LAK run on MnBi2Te4 [R-3m], sheet, 2-layer stack finished: total magnetic moment per atom = 0.71 μB per atom
PBE+D3(BJ) run on VSe2 [P-3m1], sheet, 4-layer stack (remark: not the ground state) finished: total magnetic moment per atom = 0.12 μB per atom
optB88-vdW run on Ti2Rh5Cu2Al5 [P4mm] finished: total magnetic moment per atom = 0.01 μB per atom
optB88-vdW run on Ba2LaRuO6 [R-3] finished: total magnetic moment per atom = 0.30 μB per atom
PBE run on Li2CuO2 [Immm], (010) surface, 5.6 Å slab (remark: doubtful) finished: total magnetic moment per atom = 0.20 μB per atom
PBEsol run on MnCo [P4/mmm] finished: total magnetic moment per atom = 0.37 μB per atom
PBEsol run on brezinaite (Cr3S4) [C2/m], (001) surface, 16.2 Å slab finished: total magnetic moment per atom = 1.19 μB per atom
HSE06 run on ordered VTa0.5Nb0.5O4 [C222] finished: total magnetic moment per atom = 0.33 μB per atom
PBE run on NiCu2Al3, (10-10) film, about 7 Å thick ({211} on the underlying cubic axes), with Co for the outermost Al finished: total magnetic moment per atom = 0.19 μB per atom
RPBE run on dhcp Co [P63/mmc] finished: total magnetic moment per atom = 1.65 μB per atom; vs measured: Co (phase not stated): saturation moment per atom 1.72 μB (saturation, low temperature)
PBE run on ScHfCo2 [Fm-3m], (110) surface, 4.4 Å slab finished: total magnetic moment per atom = 0.00 μB per atom
PBE run on L12 Ni3Mn [Pm-3m], (111) surface, 6.1 Å slab finished: total magnetic moment per atom = 1.32 μB per atom
PBEsol run on VO2, (100) film, ~11 Å thick, outermost O replaced by Se finished: total magnetic moment per atom = 0.33 μB per atom
PBE run on SnNbVS6 [Cm] finished: total magnetic moment per atom = 0.13 μB per atom
RPBE run on ScVTa2O8 [Imm2] finished: total magnetic moment per atom = 0.17 μB per atom
PBE run on FeCoNi2 [Pmmm], (110) surface, 4.0 Å film finished: total magnetic moment per atom = 1.41 μB per atom